DFT (PBEsol) gives the solute Mn on the (111) surface of Cu (Fm-3m) (unreconstructed, with the B step (close-packed, with a triangular microfacet), on the vicinal (332) surface with terraces 11.7 Å wide, one Mn per 7.6 Å of step, with Mn in place of a step-edge Cu atom) a vertical distance above the unrelaxed step edge of -0.02 Å, a lateral offset from the unrelaxed step edge toward the lower terrace of 0.00 Å and a nearest Mn–Cu separation of 2.53 Å. DFT (PBEsol) predicts that atomic oxygen adsorbed on the (0001) surface of ruthenium (P63/mmc, hexagonal) (unreconstructed, with the A step (close-packed, with a square microfacet), on the vicinal (01-19) surface with terraces 10.5 Å wide on average, between A and B steps in turn, one O per 8.1 Å of step, with O at the step, in an fcc hollow, bonded to 1 Ru of the step's edge and 2 Ru of the terrace) has a vertical distance above the unrelaxed step edge of 1.33 Å, a lateral offset from the unrelaxed step edge toward the lower terrace of -1.52 Å and a nearest O–Ru separation of 2.01 Å.